Calculated properties

With r2SCAN meta-GGA, we obtain for LaAcSn₆ (space group P4/mmm) a per-atom electron population of the occupied Ac(5f) states of 0.5, an EF-referenced center of mass of the occupied Ac 5f partial DOS of -2.89 eV, a per-atom electron population of the occupied Sn(5s) states of 1.5, an EF-referenced center of mass of the occupied Sn 5s partial DOS of -7.05 eV, a per-atom electron population of the occupied Sn(5p) states of 2.4 and an EF-referenced center of mass of the occupied Sn 5p partial DOS of -2.71 eV.

With r²SCAN+rVV10, we obtain for C₂₀H₁₂Cd₃N₂O₁₂ (space group P1̄) a per-atom electron population of the occupied N(2p) states of 3.7, a VBM-referenced center of mass of the occupied N 2p partial DOS of -5.48 eV, a per-atom electron population of the occupied H(1s) states of 0.6, a VBM-referenced center of mass of the occupied H 1s partial DOS of -5.89 eV, a per-atom electron population of the occupied Cd(4d) states of 10 and a VBM-referenced center of mass of the occupied Cd 4d partial DOS of -6.95 eV.